Simulation summary

Q: What does LAK give for a neutral Na vacancy in KNaSb2O6 (space group R3) (40-atom cell)?
A: The net spin moment of the cell is 1 μB and the largest spin moment on one atom is 0.067 μB.

Q: What does PBEsol give for a neutral vacant Na site (VNa) (site 2 of 3) in Na$_{2}$SeO$_{3}$ (space group P321, No. 150) (36-atom cell)?
A: The net spin moment of the cell is 0.999 μB and the largest spin moment on one atom is 0.095 μB.

Q: What does PBE give for a neutral vacant In site (VIn) in InYAl$_{2}$N$_{4}$ (space group P3m1, No. 156) (32-atom cell)?
A: The net spin moment of the cell is 3 μB and the largest spin moment on one atom is 0.501 μB.

Task: estimate the PBE result for a Br substitutional (BrS) in S (space group P3$_{1}$21, No. 152) (1 in 27).
Answer: net spin moment of the cell 1 μB and largest spin moment on one atom 0.138 μB

Task: estimate the PBE result for a neutral O vacancy (next to 1 V) in AlHf2VO8 (space group I-4) (24-atom cell).
Answer: net spin moment of the cell 2 μB and largest spin moment on one atom 1.237 μB

Q: What does r²SCAN give for a Si-on-N substitution (SiN) (next to 1 Ga) in Sr$_{6}$AlGaN$_{6}$ (space group P-6, No. 174) (1 in 12)?
A: The net spin moment of the cell is 1 μB and the largest spin moment on one atom is 0.198 μB.

Q: What does PBEsol give for Cu substituting for Zn in ZnWO4 (space group P2/c) (1 in 4)?
A: The net spin moment of the cell is 1 μB and the largest spin moment on one atom is 0.611 μB.

Task: estimate the PW91 result for a Se-on-Cl substitution (SeCl) in Na$_{2}$HCl (space group R-3m, No. 166) (under -0.8% of biaxial strain in the (0001) plane ({111} on the underlying cubic axes), 1 in 7).
Answer: net spin moment of the cell 1 μB and largest spin moment on one atom 0.328 μB

Task: estimate the r²SCAN result for Ta substituting for Th in ThGeO4 (space group I41/amd) (1 in 6).
Answer: net spin moment of the cell 1 μB

Q: What does RPBE give for Ta substituting for Ti in TiSi2O6 (space group C222) (1 in 4)?
A: The net spin moment of the cell is 1 μB and the largest spin moment on one atom is 0.822 μB.

Task: estimate the HSE06 result for Pb substituting for In in Cu2InGaO4 (space group P-3m1) (1 in 4) (remark: doubtful).
Answer: net spin moment of the cell 0.500 μB and largest spin moment on one atom 0.128 μB

Q: What does PBE give for an O-on-F substitution (OF) in Ca$_{3}$PbF$_{8}$ (space group Pm-3m, No. 221) (1 in 16)?
A: The net spin moment of the cell is 1 μB and the largest spin moment on one atom is 0.400 μB.

Q: What does PBE give for an Al-on-Ge substitution (AlGe) (site 3 of 3) in ordered Ge$_{1.5}$Si$_{1.5}$N$_{4}$ (space group Cc, No. 9) (1 in 6) (remark: doubtful)?
A: The net spin moment of the cell is 0.497 μB and the largest spin moment on one atom is 0.073 μB.

Task: estimate the r²SCAN result for a neutral H self-interstitial ($\mathrm{H_{i}}$) in MgC$_{4}$H$_{4}$O$_{4}$ (space group C2, No. 5) (26-atom cell).
Answer: net spin moment of the cell 1 μB and largest spin moment on one atom 0.386 μB

Q: What does LDA give for a neutral vacant Ga site (VGa) in ScInGaN$_{3}$ (space group Imm2, No. 44) (under -2.4% of biaxial strain in the (001) plane ({001} on the underlying tetragonal axes), 30-atom cell)?
A: The net spin moment of the cell is 2.992 μB and the largest spin moment on one atom is 0.750 μB.

Q: What does PBE give for neutral antisite Fe on the Bi sublattice (FeBi) in rhombohedral BiFeO$_{3}$ (space group R3c, No. 161) (30-atom cell)?
A: The net spin moment of the cell is 5 μB and the largest spin moment on one atom is 3.641 μB.

Q: What does PBEsol give for Ir substituting for Pd in CaPdBr6 (space group R-3) (1 in 4)?
A: The net spin moment of the cell is 0.998 μB and the largest spin moment on one atom is 0.431 μB.

Q: What does WC give for a F-on-O substitution (FO) (site 1 of 2) in Li$_{2}$BeSiO$_{4}$ (space group C222$_{1}$, No. 20) (12.5% F)?
A: The net spin moment of the cell is 1 μB and the largest spin moment on one atom is 0.270 μB.

Task: estimate the r²SCAN+D3(BJ) result for a neutral vacant Bi site (VBi) in demicheleite-(Cl) (BiSCl) (24-atom cell).
Answer: net spin moment of the cell 0.998 μB and largest spin moment on one atom 0.193 μB

Task: estimate the PBEsol result for a Ta-on-Ti substitution (TaTi) in tausonite (SrTiO$_{3}$) (1 in 7) (remark: doubtful).
Answer: net spin moment of the cell 0.302 μB and largest spin moment on one atom 0.032 μB

Q: What does rev-vdW-DF2 give for a Te-on-Cl substitution (TeCl) in SiS2-type BeCl$_{2}$ (25% Te)?
A: The net spin moment of the cell is 1 μB and the largest spin moment on one atom is 0.455 μB.

Q: What does PBEsol give for an In-on-Sn substitution (InSn) (site 2 of 4) in ordered Sn$_{0.5}$Ge$_{0.5}$ (space group P3m1, No. 156) (under +1% of biaxial strain in the (0001) plane, 6.25% In) (remark: doubtful)?
A: The net spin moment of the cell is 0.128 μB and the largest spin moment on one atom is 0.009 μB.

Task: estimate the PBE0 result for a neutral N interstitial in Y2Sc3AlN6 (space group C2/m) (36-atom cell) (remark: doubtful).
Answer: net spin moment of the cell 1 μB and largest spin moment on one atom 0.206 μB

Task: estimate the PBEsol result for a neutral vacant Si site (VSi) in LuScSi$_{2}$O$_{7}$ (space group C2, No. 5) (33-atom cell).
Answer: net spin moment of the cell 4 μB and largest spin moment on one atom 0.895 μB